Calculated properties

Q: What does DFT-r2SCAN give for barium on a lattice site in cubic carbon (Fd3̄m)?
A: The Bader charge of the Ba atom in charge state +2 is 1.37 e, the Bader charge of the Ba atom in charge state +1 is 1.31 e, the Bader charge of the Ba atom in charge state 0 is 1.30 e, the Bader charge of the Ba atom in charge state -1 is 1.19 e and the Bader charge of the Ba atom in charge state -2 is 1.12 e.

Task: estimate the DFT-r2SCAN result for Ba on Si's site in α-Si3N4 (P31c) (on the 6c site with 4 N neighbours at a mean 1.74 Å).
Answer: Bader charge of the Ba atom in charge state 0 1.43 e and Bader charge of the Ba atom in charge state -2 1.41 e

Task: estimate the DFT-r2SCAN result for barium on the magnesium site in rock salt magnesium oxide.
Answer: Bader charge of the Ba atom in charge state 0 1.33 e

Q: What does DFT-r2SCAN give for barium on the titanium site in rutile titanium dioxide?
A: The Bader charge of the Ba atom in charge state 0 is 1.58 e and the Bader charge of the Ba atom in charge state -2 is 1.55 e.